Computed values

Pt₅ZnAs (P4/mmm); r2SCAN; closest Pt–As contact distance 2.53 Å; closest Pt–Zn contact distance 2.77 Å
LaScGe₃ (P6₃/mmc); r2SCAN; reflectivity at 450 nm 48 %; reflectivity at 550 nm 47 %; reflectivity at 633 nm 51 %; reflectivity at 650 nm 52 %
Sr₃Mg₂Al₉ (Immm); r2SCAN; elastic stiffness C11 106 GPa; elastic stiffness C12 42.4 GPa; elastic stiffness C13 24.1 GPa; elastic stiffness C22 77.9 GPa; elastic stiffness C23 30.4 GPa; elastic stiffness C33 89.9 GPa
VNi₆ (R3̄m); r2SCAN; interband part of Im ε(ω) at a photon energy of 3 eV 14; interband part of Im ε(ω) at a photon energy of 5 eV 6.0
Y₂MgPt₃Ge₄ (P4̄m2); r2SCAN; G-modulus 38.7 GPa; Young's modulus of elasticity 105 GPa; Poisson's coefficient ν 0.36; mass per unit volume 9.57 g/cm³; incompressibility K 121 GPa; universal anisotropy index A^U 0.72
SnVO₄ (Cmmm); r²SCAN+U; magnetic moment at the V site 0.83 μB
Sr₂Pd₃AgZn₄ (P4̄m2); r2SCAN; G-modulus 18.2 GPa; Young's modulus of elasticity 50.6 GPa; Poisson's coefficient ν 0.39; mass per unit volume 7.13 g/cm³; incompressibility K 74.6 GPa; universal anisotropy index A^U 1.6
Cs₄Ge₃Br₁₀ (I4/mmm); r²SCAN + SOC; hole-band spin splitting 0.00 meV; coefficient α of the SOC-induced valence-band spin splitting 0.00 eV Å; conduction-band spin splitting 0.00 meV; spin-splitting coefficient α_CB 0.00 eV Å
Rb₂KNaH₄ (Cmcm); r2SCAN; formation energy from the elements -0.21 eV/atom
SrLaAgS₃ (P2₁/m); r²SCAN+rVV10; principal component of the electric field gradient at the lanthanum site 6.63 ×10²¹ V/m²; electric field gradient asymmetry η at the lanthanum nucleus 0.80; La quadrupolar coupling magnitude 33.0 MHz; highest pure quadrupole resonance frequency of lanthanum 6.59 MHz
ScCo₂Sb (Fm3̄m); r2SCAN; Re(ε) at 633 nm 28; imaginary part of the relative permittivity at 633 nm 21
NiV₃O₈ (C2); r²SCAN+U; Pugh's ductility index (B/G) 0.21; P-wave velocity V_P 2.44 km/s; transverse elastic wave velocity v_t 1.97 km/s; average sound speed v_avg 2.08 km/s; Debye temperature 231 K; minimum lattice thermal conductivity κ_min 0.49 W/(m·K)
LaGaZrO₅ (C2/c); r2SCAN; pressure coefficient of the band gap dE_g/dP 53.8 meV/GPa; calculated slope of E_g versus the natural logarithm of volume -5.87 eV; incompressibility K 109 GPa
TlWAsO₆ (Ima2); r2SCAN; principal component of the electric field gradient at the thallium site -2.44 ×10²¹ V/m²; electric field gradient asymmetry η at the thallium nucleus 0.78; principal component of the electric field gradient at the tungsten site 27.2 ×10²¹ V/m²; electric field gradient asymmetry η at the tungsten nucleus 0.59; principal component of the electric field gradient at the arsenic site -3.01 ×10²¹ V/m²; electric field gradient asymmetry η at the arsenic nucleus 0.25
Sr₂AgAu₄Al₃ (P4̄m2); r2SCAN; DOS(E_F) (with SOC) 0.41 per eV per atom
Y₂MnIr₃Si₄ (P4̄m2); r2SCAN; Y 4d contribution to N(E_F) in states per eV per Y atom 0.66; Mn 3d contribution to N(E_F) in states per eV per Mn atom 0.61; Ir 5d contribution to N(E_F) in states per eV per Ir atom 0.44; Si 3p contribution to N(E_F) in states per eV per Si atom 0.33
LuCuOS (P4/nmm); r2SCAN; per-atom electron population of the occupied O(2p) states 4.9; occupied O 2p band center relative to the valence band maximum -4.09 eV; per-atom electron population of the occupied S(3p) states 4.9; occupied S 3p band center relative to the valence band maximum -3.92 eV
Ir2InAl (P4/mmm); r2SCAN; average partial charge on iridium by Bader partitioning -1.56 e; average partial charge on indium by Bader partitioning 0.84 e; average partial charge on aluminum by Bader partitioning 2.27 e
RbBiCl₄ (C2/c); r²SCAN + SOC; hole-band spin splitting 0.00 meV; coefficient α of the SOC-induced valence-band spin splitting 0.00 eV Å; conduction-band spin splitting 0.00 meV; spin-splitting coefficient α_CB 0.00 eV Å
TiMnAl (Amm2); r2SCAN; Ti 3d contribution to N(E_F) in states per eV per Ti atom 1.02; Mn 3d contribution to N(E_F) in states per eV per Mn atom 0.61; Al 3p contribution to N(E_F) in states per eV per Al atom 0.20
La2IrAl3 (P63/mmc); r2SCAN; Re(ε) at 633 nm 5.9; imaginary part of the relative permittivity at 633 nm 32
Ba₂SrTi₂O₇ (I4/mmm); r2SCAN; m_e* (∥ ab) 0.47 m_e
Ag3UCl8 (C222); r²SCAN+U shifted to the HSE06 gap; refractive index extrapolated to infinite wavelength 1.91; electronic dielectric constant 3.66; refractive index at 589 nm 2.03; double refraction at long wavelengths 0.021; refractive-index anisotropy at 589 nm 0.100; E_onset (direct absorption, α = 1/μm) 2.48 eV
TiCoCuZn (F4̄3m); r²SCAN + SOC; magnetic anisotropy constant K -0.22 MJ/m³; anisotropy energy E_ani -0.072 meV per magnetic atom